{"formula": "aluminum nitride", "case": "nearest-neighbor Sc_Al–N_i pair, charge 0, spin 1/2, about Cs symmetry, nucleus: Al with 5 N at 1.88 to 2.03 Å, 2.01 Å from the atom with the most spin", "xc": "r2SCAN on HSE06 geometries", "quadrupole coupling eQVzz/h of ²⁷Al [MHz]": 11.3, "net spin on the atom (in its Voronoi cell) [electrons]": 0.019}